Computed values

Task: estimate the HSE06 result for the complex formed by interstitial F and S on a lattice site in silicon (Si) (charge 0, spin 1/2, about Cs symmetry, nucleus: Si with 4 Si at 2.36 to 2.37 Å, 5.88 Å from the atom with the most spin, mean of 2 alike) (remark: probably depends on the cell's size; sensitive to the k-mesh; the isotropic part lacks core polarization).
Answer: ²⁹Si isotropic hyperfine coupling constant -22.5 MHz and b(²⁹Si) (A∥ = a + 2b) -0.32 MHz

Task: estimate the RPBE//rev-vdW-DF2 result for the reaction of adsorbed Al(C2H5)3 with adsorbed ZrCl4 to adsorbed Al(C2H5)3Cl and adsorbed ZrCl3 on Al-terminated D0₂₃-ZrAl3(110) (remark: this method puts whole depositions too far uphill).
Answer: ΔE_r (each adsorbed species calculated separately) 0.42 eV

Q: What does r2SCAN give for the complex formed by interstitial H and Bi on a lattice site in germanium (Ge) (at the measured lattice, charge 0, C3v symmetry, local vibrational mode: the highest of 2, mainly a stretch of Ge-H) (remark: the cell may be too small)?
A: The single-mode anharmonic fundamental ν_01 is 1726 cm-1, the anharmonic first-overtone frequency is 3365 cm-1, the anharmonic fundamental ν_01 after H → D isotopic substitution is 1245 cm-1, the anharmonicity-corrected H/D isotopic wavenumber ratio is 1.386 and the relative anharmonic shift from the harmonic wavenumber is -5.0 %.

Q: What does LAK on r2SCAN geometries give for an O atom (bonded to 1 In and 2 Ga; 3.23 Å from the defect) at an O vacancy (charge 0; the missing O was bonded to 2 In and 2 Zn; nearest metals In at 1.8 Å, In at 1.9 Å, Zn at 2.0 Å, Zn at 2.6 Å and Ga at 3.7 Å) in amorphous phase of In-Ga-Zn-O with 5:1:6 cation stoichiometry (remark: such values missed their lab check; a learned potential made the glass)?
A: The nuclear quadrupole coupling constant C_Q of ¹⁷O is 3.74 MHz.